DFT results

[r2SCAN] cubic SiC (3C, F-43m) with 6.25% of the silicon atoms replaced by boron (3.0×10²¹ cm⁻³), periodic array of neutral dopants, at the undoped r2SCAN lattice, no spin-orbit coupling (remark: the same calculation in HSE06 missed its lab check): hole Drude effective mass = 0.722 m₀, plasma energy Ep without background dielectric screening = 2.40 eV